compound	method	remark	intrinsic activation energy of the surface step, from the adsorbed reactant [eV]
*Ta(CO)<sub>3</sub> → *Ta(CO)<sub>2</sub> + *CO on the Al-terminated (110) facet of Al<sub>3</sub>Ta	optB88-vdW//rev-vdW-DF2	the same calculation in rev-vdW-DF2 missed its lab check	1.52